* ZrPtZnIn, (110) thin film, about 9 Å thick, with Al for the outermost In: r2SCAN meta-GGA electron affinity 4.3 eV
* InGa3P3As(11-20) slab (space group No. 160), 4.0 Å film: HSE06 hybrid DFT electron affinity 3.4 eV
* KLiZnTe2(100) slab (space group No. 12), 12.0 Å film: HSE06 hybrid DFT electron affinity 2.3 eV
* CaO (space group P63/mmc), (10-10) surface, 10.3 Å film: HISS electron affinity 1.0 eV; vs observed: CaO (Fm-3m): electron affinity = 1 eV
* Ni2SeS3, Te substituting for Se in a sheet, 1 in 6: GAM (remark: doubtful) electron affinity 5.0 eV
* Cu2AlBSe4(100) slab (space group No. 82), 13.4 Å film: HISS+SOC electron affinity 4.9 eV
* CdHg4S2Se3(100) slab (space group No. 44), 4.3 Å film: DFT (PBEsol) electron affinity 4.3 eV
* KBr3(11-20) slab (space group No. 166), 10.6 Å film: HISS electron affinity 3.8 eV